crystal; space group; system; functional; remark; result
Sn3Se4Te2; P3m1, trigonal; with the lattice vectors of Mo3Se4Te2; HSE06+D3(BJ); -; density of states within about 0.2 eV of the Fermi energy 0.404 states/eV per atom
Ge7Si; Cm, monoclinic; uniaxially strained by +1.5% along [100]; PBEsol; doubtful: the gap is so narrow that the bands may be crossed or inverted; calculated direct band gap 0.116 eV
HgGe3C2; P3m1, trigonal; -; SG4; -; E_form 0.94 eV per atom
C6Br3F3; C2/c, monoclinic; -; rev-vdW-DF2; -; calculated direct band gap 2.664 eV
HfRh5; Cmmm, orthorhombic; -; HSE06; doubtful: it includes the strain energy of another functional's geometry; E_form -0.58 eV per atom
MgCoSn; P4/nmm, tetragonal; -; r2SCAN; doubtful; "c44 13.43 GPa; Poisson's ratio (Voigt–Reuss–Hill average) 0.320"
TiNiCo2; P4/mmm, tetragonal; with the lattice vectors of TiRhCo2; LDA; -; "density of states within about 0.2 eV of the Fermi energy 1.009 states/eV per atom; ⟨v_F⟩ 2.214 10⁵ m/s; DOS spin polarization near E_F -61.20 %; highest spin moment of any atom 0.932 Bohr magnetons"
LaTiNO2; Pmma; -; LDA; doubtful: it includes the strain energy of another functional's geometry; E_form -3.02 eV per atom